Cs$_{2}$BeSiTe$_{4}$ (C2, monoclinic) by r²SCAN+rVV10 → net magnetic moment 0.0 μB per atom
Pm$_{8}$Al$_{3}$N$_{6}$ (P$\bar{3}$m1, trigonal) by r²SCAN (remark: 4f moments left out) → net magnetic moment 0.0 μB per atom
Pt$_{8}$Hg (P$\bar{3}$m1, trigonal) by r²SCAN → density 20.64 g/cm³, cohesive energy 5.10 eV/atom, states at Fermi level 1.413 per eV per atom
Mg$_{16}$SnTe$_{18}$ (P3, trigonal), $\mathrm{Ag_{i}}$ by r²SCAN+rVV10 (remark: in a cell of 35 atoms, may include the filling of a band) → binding energy of one added Ag atom -0.05 eV
La$_{4}$Pd$_{2}$ThTe$_{8}$ (I$\bar{4}$, tetragonal) by a fit to the RPA's screening (on r²SCAN's bands) → inverse range of the screening 1.25 Å⁻¹
copper germanate (CuGeO$_{3}$) (Pmmn, orthorhombic) by r²SCAN+U+rVV10 → formation energy -1.4 eV per atom
Zn2AlSbTe2 (Cc) by r²SCAN+rVV10 → volume 28 Å³ per atom
Sc3CNCl2 (R3m) by r²SCAN+rVV10 → exfoliation energy 17.3 meV/Å²